Computed values

## X2-Y2SiO5 in C2/c, on the r2SCAN structure
r2SCAN with independent particles and r2SCAN's gap, at 589 nm results
refr. index: 1.86
birefringence magnitude: 0.0288
expt.: refractive index = 1.8 (at 420 nm, at emission peak wavelength)

## alpha-NbO2, geometry optimized with r2SCAN
r2SCAN with independent particles and G0W0's gap results
remark: at long wavelengths
refr. index: 2.97
birefringence magnitude: 0.286

## Ni3B2O6 in Pnnm, using the r²SCAN-D3 relaxed structure
HSE results
remark: on the structure from r²SCAN+D3, of the electrons alone, at long wavelengths
refr. index: 1.90
birefringence magnitude: 0.0577

## calcite CaCO3 in R-3c
GGA-PBE results
remark: of the electrons alone, at long wavelengths
refr. index: 1.65
birefringence magnitude: 0.186
expt.: refractive index = 1.63 (powder, filler pigment), size of the birefringence = 0.17 (calcite, at 589 nm)

## double perovskite WMgBa2O6
r²SCAN results
remark: of the electrons alone, at long wavelengths
refr. index: 2.06
birefringence magnitude: 0.000

## ZrSe3 in P2_1/m
r2SCANh results
remark: of the electrons alone, at long wavelengths
refr. index: 2.81
birefringence magnitude: 0.687

## rock-salt SrS in Fm-3m
PBE0 results
remark: of the electrons alone, at long wavelengths
refr. index: 2.04
birefringence magnitude: 0.000
expt.: refractive index = 2.107 (B1, at 589 nm)

## spinel Fe2MnO4 in Fd-3m, at the r2SCAN+U geometry
HSE results
remark: on the structure from r²SCAN+U, of the electrons alone, at long wavelengths
refr. index: 2.31
birefringence magnitude: 0.000
expt.: refractive index = 2.3 (jacobsite, at 589 nm)